With r2SCAN+D3(BJ), we obtain for Sr2H3Br [P-3m1] a formation energy from the elements of -1.22 eV/atom.

With DFT (r2SCAN), we obtain for Pb3CdTe2S2 [Pmmm] a formation energy from the elements of -0.46 eV/atom.

Calculations on Sc4InAlN6 [Amm2] with WC (remark: doubtful: it includes the strain energy of another functional's geometry) yield a formation energy from the elements of -1.51 eV/atom.

Calculations on AgTaF6 [R-3m] with rSCAN (remark: doubtful: it includes the strain energy of another functional's geometry) yield a formation energy from the elements of -2.94 eV/atom.

Calculations on Na2PbI4 [Cmmm] with r2SCAN+D3(BJ) yield a formation energy from the elements of -1.40 eV/atom.

Calculations on beta-SeO2 [Pmc21] with SevenNet-0+D3(BJ) (machine-learned potential) yield a formation energy from the elements of -0.77 eV/atom. Experiment gives SeO2 (tetragonal, P42/mbc) a formation enthalpy of -225.4 kJ/mol (298.15 K).

With hybrid DFT (HSE06), we obtain for MgPt2In [P4/mmm] a formation energy from the elements of -0.84 eV/atom.

With SevenNet-l3i5 (machine-learned potential), we obtain for Ta6VCr2Co3 [Immm] a formation energy from the elements of -0.16 eV/atom.

With rVV10, we obtain for CsZnSb [P63/mmc] (remark: doubtful: it includes the strain energy of another functional's geometry) a formation energy from the elements of -0.43 eV/atom.

With hybrid DFT (HSE06), we obtain for Ga5Al3Sb8 [R3m] a formation energy from the elements of -0.27 eV/atom.

With DFT (PBEsol), we obtain for KAlO2 [I-42d] a formation energy from the elements of -2.59 eV/atom. In experiments on KAlO2 (Pbca), the formation enthalpy is -1141 kJ/mol (298 K).

With hybrid DFT (HSE06), we obtain for BaPdF6 [Fm-3m] a formation energy from the elements of -2.44 eV/atom.

With hybrid DFT (HSE06), we obtain for TiSi4C5 [I-4m2] (remark: doubtful: it includes the strain energy of another functional's geometry) a formation energy from the elements of -0.23 eV/atom.

With hybrid DFT (HSE06), we obtain for Zr3NbN4 [I4/mmm] a formation energy from the elements of -1.64 eV/atom.

Calculations on Ba2CuZnSn2 [P-6m2] with rSCAN (remark: doubtful: it includes the strain energy of another functional's geometry) yield a formation energy from the elements of -0.51 eV/atom.

Calculations on Zn2Pt5Cu [I4/mmm] with DFT (r2SCAN) yield a formation energy from the elements of -0.38 eV/atom.

Calculations on Sn3AuN [Pm-3m] with MACE-MPA-0 (machine-learned potential) yield a formation energy from the elements of 0.47 eV/atom.

With PET-OMat-S (machine-learned potential), we obtain for Al5P4Sb [R3m] a formation energy from the elements of -0.48 eV/atom.

Calculations on ZrPtSn [F-43m] with MS1 yield a formation energy from the elements of -1.21 eV/atom.

Calculations on Cd4Zn4S5Se3 [P3m1] with DFT (LDA) (remark: doubtful: it includes the strain energy of another functional's geometry) yield a formation energy from the elements of -0.66 eV/atom.

Calculations on LaScCS [R3m] with MS-PBEl yield a formation energy from the elements of -1.19 eV/atom.

Calculations on Sr3AuN [Pm-3m] with DFT (PBEsol) yield a formation energy from the elements of -0.57 eV/atom.

Calculations on Ga4SiGe3O14 [R-3m] with MACE-MPA-0 (machine-learned potential) yield a formation energy from the elements of -1.84 eV/atom.

Calculations on lithiowodginite (LiTa3O8) with DFT (PBEsol) yield a formation energy from the elements of -2.84 eV/atom.